## Sc2HfN3 [P-3m1]
r2SCAN meta-GGA results
unit-cell edge length a: 3.186 angstrom
unit cell dimension c: 7.806 angstrom

## ordered PtGe₀.₅Si₀.₅ [No. 26]
r2SCAN meta-GGA results
unit-cell edge length a: 3.649 angstrom
lattice parameter b: 12.11 angstrom
unit cell dimension c: 5.708 angstrom

## ordered WS₀.₅Se₁.₅ [No. 156]
r²SCAN+rVV10 results
unit-cell edge length a: 3.266 angstrom
unit cell dimension c: 25.97 angstrom

## ordered Ga₀.₆Al₀.₄As [No. 119]
r2SCAN meta-GGA results
unit-cell edge length a: 4.012 angstrom
unit cell dimension c: 28.35 angstrom